First-principles data

Task: estimate the DFT-PBEsol result for the (11-20) facet of molybdenum mononitride (MoN) [#194] (7.1 Å slab).
Answer: mean nearest-neighbour distance 2.086 Å, height difference between the highest and lowest nuclei in the film 5.547 Å and smallest interatomic separation 2.031 Å

Task: estimate the DFT-PBE result for the (11-20) surface of SrZn2As2 [P-3m1] (4.3 Å film).
Answer: mean nearest-neighbour distance 2.598 Å, height difference between the highest and lowest nuclei in the film 2.375 Å and smallest interatomic separation 2.468 Å

Task: estimate the DFT-PBE result for the (001) surface of HfTiN2 [Pmmn] (18.7 Å film).
Answer: mean nearest-neighbour distance 2.157 Å, height difference between the highest and lowest nuclei in the film 16.91 Å and smallest interatomic separation 2.073 Å

Task: estimate the DFT-PBEsol result for the (100) facet of beta-gallium oxide [#12] (6.0 Å slab).
Answer: mean nearest-neighbour distance 1.866 Å, height difference between the highest and lowest nuclei in the film 4.103 Å and smallest interatomic separation 1.851 Å